DFT results

Q: What does r²SCAN+rVV10 give for a slab model of the orthorhombic Pca21 Hf0.5Zr0.5O2 (011) surface (free-standing, 8 cation layers) (polar axis c, Hf and Zr in alternate planes, in-plane lattice relaxed, with areas as cut, bare, faces named by its polarization as cut) (remark: not checked against measurements; the film left that phase as it relaxed, and what it became depends on the search)?
A: The average bond distance in metal layer 7 counting from the positively polarised surface is 2.137 Å and the average bond distance in metal layer 8 counting from the positively polarised surface is 2.108 Å.

Task: estimate the LC-ωPBE-D3(BJ)/SMD//B3LYP-D4 result for the aqueous-phase scission of the Si-O linkage by H3PO4 in the Si(CH3)2F-OSiH3 cluster representing a low-κ SiCOH dielectric (3 further explicit waters, etchant at 1 mol/L, associative path) (remark: this method missed its lab check).
Answer: Gibbs free energy of activation ΔG‡ at 25 °C for the greatest climb from the reactants or any previously reached minimum 86.0 kJ mol⁻¹ and log10(k_Eyring/s⁻¹) per bond at 25 °C with 1 mol/L etchant -2.3

Q: What does HSE06 on r²SCAN geometries give for an O atom (bonded to 1 In and 2 Ga; 3.01 Å from the defect) at an O vacancy holding one H (charge +1; as H on metal; the missing O was bonded to 2 In and 2 Zn; nearest metals Zn at 1.7 Å, Zn at 2.0 Å, In at 2.1 Å, In at 3.0 Å and In at 3.5 Å) in InGaZnO4 quenched into the amorphous state at 270 K ps⁻¹ (remark: such values missed their lab check; a learned potential made the glass)?
A: The NQCC C_Q for ¹⁷O is 4.50 MHz.

Q: What does ωB97M-V//ωB97X-D3(BJ) give for gaseous W(SiMe3)F4 (name: tetrafluoro(trimethylsilyl)tungsten) (remark: not checked against measurements)?
A: The AEA is 2.25 eV.

Q: What does hybrid DFT (HSE06) give for a Ta-for-Hf substitution in CdI2-type hafnium disulfide (remark: a charge may not be stable; this method missed its lab check on levels)?
A: The zero-phonon line energy E_ZPL for capture of a hole by the defect with charge 0 is 1.48 eV, the lattice relaxation energy for hole capture by the 0 charge state is 0.32 eV, the average phonon energy for hole capture in charge state 0 is 34 meV, the Huang–Rhys factor S (lower bound, hole capture, q = 0) is 9.4, the classical activation barrier to radiationless hole capture at a centre of charge 0 is 1.04 eV and the luminescence peak if a centre of charge 0 captures a hole radiatively is 1.16 eV.

Q: What does harmonic transition-state theory on r²SCAN+rVV10//rev-vdW-DF2 give for the reaction Ti(N(CH3)2)2Cl* + AlH(CH3)2Cl* → TiH(N(CH3)2)2Cl* + Al(CH3)2Cl* on Al-terminated Al3Ti(110) (remark: the same calculation in rev-vdW-DF2 missed its lab check on barriers; an adsorbate has partly split; only an estimate, as no saddle converged)?
A: The common logarithm of the rate constant of the back reaction in s⁻¹ per site, at 300 °C and unit coverages is 8.9.

Task: estimate the ωB97M-V//ωB97X-D3(BJ) result for the gas-phase dissociation GeCl2(NMe3)⁻ (in loosely held pieces) → GeCl(NMe3)⁻ (as loosely held pieces) + Cl (remark: not checked against measurements).
Answer: dissociation energy (T = 0 K) 4.28 eV

Task: estimate the DFT (r2SCAN) result for Ag on Si's site in α-Si3N4 (P31c) (on the 6c site with 4 N neighbours at a mean 1.74 Å).
Answer: Q_Bader(Ag), q = -2 0.72 e and Q_Bader(Ag), q = -3 0.48 e

Task: estimate the rev-vdW-DF2 result for an antiparallel SnS2 bilayer at the midpoint of the sliding path from AbC AcB to AbC BaC (under a vertical pressure of 4 GPa, sites lettered from the bottom, anions in capitals) (remark: not checked against measurements; sensitive to the choice of valence shells).
Answer: stacking energy (enthalpy) referenced to AbC AcB 58.20 meV per unit cell and vertical separation between the closest atomic planes of neighboring layers 2.625 Å

Task: estimate the r²SCAN-D4//ωB97X-D3(BJ) result for gaseous Fe(CO)4(SMe2) (name: tetracarbonyl(dimethyl sulfide)iron) (remark: not checked against measurements).
Answer: vertical detachment energy of the anion (weakly bound fragments) 3.29 eV

Q: What does harmonic transition-state theory on optB88-vdW//rev-vdW-DF2 give for the dissociation of adsorbed CH3C(CH2)O into adsorbed CH3CCH2 and O on Mo(110) (remark: the same calculation in rev-vdW-DF2 missed its lab check on barriers)?
A: The log10 of the forward rate constant in s⁻¹ at 200 °C is 7.1, the log10 of the forward rate constant in s⁻¹ at 300 °C is 8.2, the log10 of the forward rate constant in s⁻¹ at 400 °C is 9.0 and the common logarithm of the rate constant of the back reaction in s⁻¹ per site, at 300 °C and unit coverages is -5.6.

Q: What does LAK on r²SCAN geometries give for a Zn atom (bonded to 5 O; 3.18 Å from the defect) at interstitial H (charge -1; as H on metal; nearest metals In at 1.8 Å, Zn at 2.0 Å, In at 2.8 Å, Ga at 2.9 Å and Zn at 3.2 Å) in a-InGaZnO (In:Ga:Zn = 1:3:2) (remark: such values missed their lab check; a learned potential made the glass; usually not the lowest form at this charge)?
A: The C_Q (e²qQ/h) of ⁶⁷Zn is -22.5 MHz.